Simulation summary

Mo((CH3)3CN)2(N(CH3)2)2 adsorbed on Mo(110) precovered with 9.1 CO per nm², 1.75 nm² cell by rev-vdW-DF2 => longest C-H bond length within the adsorbate 1.16 Å